DFT results

MoO2(a) → MoO(a) + O(a) on the Mo(110) surface with a preadsorbed oxygen density of 10.7 atoms/nm², surface cell area 1.12 nm² by r2SCAN+rVV10//rev-vdW-DF2 (remark: the same calculation in rev-vdW-DF2 missed its lab check on clean surfaces' barriers; the layer rearranges into a higher form than its reference, and a lower one may exist; an adsorbed state may be short-lived; the layer has a lower arrangement that the search missed; the barrier may be too high, as the path starts above the reactants' lowest state; the saddle has no imaginary mode on a rigid slab; the barrier may be too low, as DFT didn't follow the whole path) => transition-state energy relative to the separately adsorbed products 1.60 eV
gaseous InCl2(PH3)⁺, singlet, cation of: dichloro(phosphine)indium by ωB97X-D3(BJ) => center–ligand internuclear distance R(In–Cl) 2.247 angstrom, distance between In and P 2.586 angstrom, θ_Cl-In-Cl 141 °, minimum bond angle θ(Cl–In–P) 108 °, ∠(Cl–In–P)_max 110 °
wurtzite-structure AlN containing 8.33 at.% lithium and 16.7 at.% titanium relative to total cations, single-domain, fully relaxed Al36Ti8Li4N48 supercell, one special quasi-random structure by r2SCAN (remark: not checked against measurements) => e33 1.89 C m⁻², e31 -0.50 C m⁻², e15 -0.20 C m⁻², e31,f -1.31 C m⁻²
diamond cubic Si, K_{Si} center, Δμi = 0 for all elements, relative to the elemental phases by HSE06 (remark: not checked against measurements) => formation energy with the Fermi level at midgap 5.10 eV, stable charge state q at midgap EF 0.00 e, E_f(q = +1, EF = E_VBM) 4.64 eV, E_f(q = 0, EF = E_VBM) 5.10 eV
amorphous oxide with a metal composition of In:Ga:Zn = 1:3:6, Zn atom (bonded to 3 O; to 4 O without the defect; 1.36 Å from the defect) at an O vacancy holding one H (charge -1; as H on metal; the missing O was bonded to 1 Ga and 3 Zn; nearest metals Zn at 1.4 Å, Zn at 1.4 Å, Zn at 1.6 Å, Zn at 3.4 Å and Zn at 3.4 Å) by LAK on r2SCAN geometries (remark: such values missed their lab check; a learned potential made the glass; metals trap two of the electrons, and in HSE06 such forms are almost never as stable as charge +1) => zinc-67 quadrupolar coupling C_Q 13.3 MHz
rearranged OH-terminated amorphous InGaZnO4 with 6.9 OH/nm² replaced by F, 1.16 nm² surface cell by rev-vdW-DF2//r2SCAN+rVV10 (remark: one patch of a glass that a learned potential made) => change in the vacuum level from the unmodified surface, with potentials aligned deep in the slab 1.71 eV
the aqueous equilibrium [In(CH3N5)(OH)(H2O)4]²⁺ ⇌ [In(CH3N5)(OH)2(H2O)3]⁺ + H⁺, ligand, in any protonation state: 5-aminotetrazolate by DLPNO-CCSD(T)/CBS//B3LYP-D4 plus ωB97M-V/SMD solvation with no outer waters and a literature proton hydration energy (remark: the same calculation in ωB97M-V/SMD missed its lab check; the method's mean absolute error on like measurements is 4.4 log units) => negative base-10 logarithm of the acid dissociation constant at 25 °C 4.4
uncovered (110) surface of SnO2 in the rutile structure, ligand transfer O* + SO2Cl2 → O-SO2Cl* + Cl*, which hands Cl to a top Sn atom (originally bonded to 5 O), 1.29 nm² surface cell by ωB97M-V//r2SCAN+rVV10 (remark: not checked against measurements; sensitive to the slab's thickness) => initial-state adsorption energy E_ads (negative values indicate binding) -1.43 eV, energy of the product relative to the separated reactants -2.74 eV, ΔE (separated reactants → product, best site) -3.35 eV
MgO (No. 225), Mn_{Mg} center, most stable geometry for each charge state by r2SCAN (remark: the supercell may bias an open shell's anisotropy; not checked against measurements) => lowest principal value of the force dipole tensor at defect charge q = +1, Fermi level at the top of the valence band (positive when it dilates the crystal) -1.1 eV, second-largest principal value of the elastic dipole tensor Pij at q = +1 with the Fermi level at the valence band edge (positive sign for expansion) -1.1 eV, P_max(q = +1, EF = E_VBM), largest eigenvalue of the elastic dipole tensor (positive = expansion) 4.6 eV
gas-phase EI fragmentation pathway RuF3(NH2) + e⁻ → RuF2(NH2) + F⁺ + 2e⁻ by PBE0-D3(BJ)//ωB97X-D3(BJ) (remark: not checked against measurements; a ground state's spin is unsure) => thermochemical threshold at 0 K 21.01 eV
reaction Ru(C6H6)(chd)(g) + SiH3CH3(g) → RuSi(s) + 13/6 C6H6(g) + 7/2 H2(g), chd: 1,3-cyclohexadiene by ωB97M(2) with measured sublimation enthalpies and rev-vdW-DF2's formation energy of the solid (remark: the same calculation in ωB97M-V missed its lab check) => reaction enthalpy at 298 K -1.09 eV
CH3CH(CH3)OH(a) → CH3C(CH3)OH(a) + H(a) on the Ru(0001) facet by r2SCAN+rVV10//rev-vdW-DF2 (remark: not checked against measurements) => energy change of the surface reaction, each species adsorbed on its own -0.24 eV
one Cr atom on free-standing monolayer 1H-MoSe2 with two neighbouring empty Se columns by HSE06+rVV10 on r2SCAN+rVV10 geometries (remark: not checked against measurements; assumes that the spin changes freely; leaving the opening costs more) => permeation barrier across the sheet, referenced to the landing site 0.47 eV, energy barrier for passing through the monolayer from its lowest-energy site 0.48 eV
monoclinic HfO2, N_{O} center, charge +2, at a 3-fold site of O, C1 symmetry, local vibrational mode: the only one, mainly a stretch of O-N by r2SCAN => fractional contribution of the defect's nitrogen atom to the kinetic energy of the mode 0.56, mode kinetic energy fraction on O at 1.41 Å from the defect's N 0.43
gas-phase reaction Si(OMe)3(acac) → Si(OMe)3 + acac, acac: acetylacetonato by CCSD(T)//PBE0-D3(BJ) (remark: not checked against measurements) => bond dissociation enthalpy (BDE) at 298 K 430.9 kJ mol⁻¹
the reaction Rh(C2H4)2Cp(g) + 18 H2O(g) → Rh(s) + 9 CO2(g) + 49/2 H2(g) by ωB97M(2) with measured sublimation enthalpies (remark: the same calculation in ωB97M-V missed its lab check) => reaction enthalpy at 298 K 6.20 eV
amorphous In-Ga oxide (In:Ga = 1:5), O atom (bonded to 2 In and 2 Ga; 2.78 Å from the defect) at an O vacancy (charge +2; the missing O was bonded to 1 In and 2 Ga; nearest metals Ga at 2.0 Å, In at 2.4 Å, Ga at 2.5 Å, Ga at 3.4 Å and Ga at 3.7 Å) by HSE06 on r2SCAN geometries (remark: such values missed their lab check; a learned potential made the glass; the structure isn't a minimum in HSE06; includes a lasting rearrangement of the glass) => nuclear quadrupole coupling constant C_Q of ¹⁷O -3.28 MHz
a free-standing (-111) film of 6 cation layers cut from monoclinic (P21/c) Hf0.5Zr0.5O2, Hf and Zr in alternate planes, bare, doped with 1 Si for Hf per 44 Å² cell, dopants in the second cation layer by r2SCAN+rVV10 (remark: not checked against measurements) => Si substitution energy referenced to α-cristobalite (taken up) and monoclinic HfO2 (given off) 2.069 eV per Si, doping-induced shift of the dopant-side vacuum level relative to the far-side vacuum level -0.40 eV
4H-SiC (No. 186), Ca_{Si} center, 4H, Si(k) site, charge state +1, 3 unpaired electrons, free-carrier scattering neglected, defect concentration 1 × 10²⁰ cm⁻³ by PBEsol (partly with r2SCAN force constants) + T-matrix and Boltzmann transport (remark: the same calculation in r2SCAN missed its lab check on dopants that give free carriers; the defect's scattering is probably a little low; leaves out scattering by the defect's spin or reorientation; from a small supercell, whose images affect the defect strongly) => avg. phonon-defect scattering rate (ΔIFC only, f = 2 THz) 1.5 ns⁻¹, avg. phonon-defect scattering rate (ΔIFC only, f = 3 THz) 13 ns⁻¹, avg. phonon-defect scattering rate (ΔIFC only, f = 4 THz) 190 ns⁻¹, avg. phonon-defect scattering rate (ΔIFC only, f = 6 THz) 120 ns⁻¹, avg. phonon-defect scattering rate (ΔIFC only, f = 8 THz) 110 ns⁻¹, avg. phonon-defect scattering rate (ΔIFC only, f = 12 THz) 96 ns⁻¹
the gas-phase abstraction SnCl4 + SiH3 → SnCl3 + SiH3Cl by ωB97M-V//ωB97X-D3(BJ) => ΔH of reaction at 298 K -114.8 kJ mol⁻¹, Gibbs free energy of reaction at 100 °C and 1 bar -121.7 kJ mol⁻¹, Gibbs free energy of reaction at 200 °C and 1 bar -123.5 kJ mol⁻¹, Gibbs free energy of reaction at 300 °C and 1 bar -125.3 kJ mol⁻¹, Gibbs free energy of reaction at 400 °C and 1 bar -127.0 kJ mol⁻¹
β-MgPd3 (Pm-3m) by r2SCAN + SOC (remark: not checked against measurements) => electron-phonon coupling constant λ 0.280, λtr 0.291, logarithmic average phonon frequency ω_log 11.7 meV
gaseous TaCl4(NEtMe), name: tetrachloro(ethylmethylamido)tantalum by PBE0-D3(BJ)//ωB97X-D3(BJ) (remark: not checked against measurements; the ion is at best metastable) => IP_ad 8.25 eV
one N atom replacing one O atom in amorphous In-Zn oxide (In:Zn atomic ratio 1:5), O site originally coordinated by Zn (1.94 Å) and two In (2.09, 2.25 Å), EF at the CBM, referenced to ½N2 and ½O2 by HSE06 (relaxed in HSE06) (remark: a learned potential made the glass; not checked against measurements, and a related check on crystals missed; one site in one model; may include the glass's own relaxation) => E_f (q = +1) 4.51 eV, E_f (q = 0) 4.61 eV, E_f (q = -1) 3.88 eV
α-quartz SiO2, F_{i}-H_{i} pair, charge 0, C1 symmetry, local vibrational mode: the highest of 3, mainly a stretch of O-H by PBEsol at r2SCAN's lattice => harmonic frequency calculated in the 72-atom host supercell with one k-point 3381 cm-1
wurtzite AlN with substitutional Ti (8.33% of cations) and substitutional C (8.33% of anions), single-domain, fully relaxed Al44Ti4C4N44 supercell, one special quasi-random structure by LDA (remark: the same calculation in r2SCAN+rVV10 missed its lab check) => piezoelectric strain constant d33 8.9 pm/V, piezoelectric strain constant d31 -3.4 pm/V, piezoelectric strain constant d15 -2.7 pm/V, d33,f with in-plane substrate clamping, along c 6.22 pm/V
a-In-Ga-Zn-O (In:Ga:Zn = 5:1:6) containing an H_i defect, sample average by HISS (remark: a learned potential made the glass; the activation energy is too high, to judge by measurements) => long-range migration barrier from the lowest-energy site, charge state +1 1.25 eV
pristine Al(111), surface Al atom (bonded to 9 Al, and to C of the adsorbate; 0.1 Å above the adsorbate-free surface's top heavy atom) beside intact adsorbed CO, adsorbed at an areal density of 0.91/nm² by RPBE ΔSCF on r2SCAN+rVV10 geometries (remark: its lab check passed, but had no case like this) => aluminum 2p3/2 electron binding energy below the Fermi level after calibration against a single experimental peak 72.90 eV, Al 2p3/2 core-level shift with respect to the substrate line 0.26 eV
AlBrI adsorbed on Al/Sc-terminated Al3Sc(111) by rev-vdW-DF2 => shortest Al(adsorbate)–Al(surface) bond length 2.65 angstrom, closest Al(ads)–Sc(surf) contact 2.99 angstrom, closest I(ads)–Sc(surf) contact 3.02 angstrom, Al–Br bond length in the adsorbate 2.29 angstrom, Al–I bond length in the adsorbate 2.67 angstrom
B3 AlP, Mg_{Al} center, 1×10²⁰ cm⁻³ of defects in the -1 charge state, neglecting phonon-carrier scattering by r2SCAN + T-matrix and Boltzmann transport (remark: this method missed its lab check on dopants that give free carriers) => average defect scattering rate of 1 THz phonons from mass contrast alone 0.00033 ns⁻¹, average defect scattering rate of 1.5 THz phonons from mass contrast alone 0.0018 ns⁻¹, average defect scattering rate of 2 THz phonons from mass contrast alone 0.0066 ns⁻¹, average defect scattering rate of 3 THz phonons from mass contrast alone 0.055 ns⁻¹, average defect scattering rate of 4 THz phonons from mass contrast alone 0.32 ns⁻¹, average defect scattering rate of 6 THz phonons from mass contrast alone 0.70 ns⁻¹
the asymmetric 48.6° grain boundary (2 -5 0)/(-14 -1 8) (Σ87) in fluorite CoSi2 by r2SCAN + Landauer transport (remark: this method missed its lab check on pure metals' clean boundaries; without spin, though a magnetic state lies lower) => areal resistance 2.77 fΩ m², R̄ (incident from (2 -5 0) grain) 68.6 %, R̄ (incident from (-14 -1 8) grain) 69.2 %, area-normalised Landauer conductance, G/A 0.2484 ×10¹⁵ S/m²
dissociation of adsorbed NO into adsorbed N and O on Ir(211) by r2SCAN+rVV10//rev-vdW-DF2 (remark: the same calculation in rev-vdW-DF2 missed its lab check; a much lower path may exist; no saddle was found on the path) => Ea along the proposed path (from the adsorbed reactant) 1.02 eV
an isolated pair of neutral K and Ge atoms, lowest electronic state found, classical scattering by the repulsive part of the potential, by centre-of-mass energy by scalar-relativistic LDA (remark: not checked against measurements) => momentum transfer cross-section σmt at a collision energy of 100 eV 3.76 Å², momentum transfer cross-section σmt at a collision energy of 300 eV 2.16 Å², momentum transfer cross-section σmt at a collision energy of 1000 eV 1.07 Å², momentum transfer cross-section σmt at a collision energy of 3000 eV 0.528 Å²